DFT results

α-cristobalite SiO2(101) with a single-silanol density of 4.9 nm⁻², band of the O-H stretch of hydrogen-bonded OH bonded to Si (the higher in wavenumber of 2 such; one mode per cell) at the reacting site after the step Si-O-H* + HfCl4 → Si-O-HfCl3* + HCl (earlier: SiCl4 binds at O-H and loses Cl as HCl, then H2O replaces the grafted group's Cl with OH, releasing HCl (three times)), 1.6 nm² cell
functional: rev-vdW-DF2
remark: the product may have lower forms
average bond length for the stretching mode: 0.987 angstrom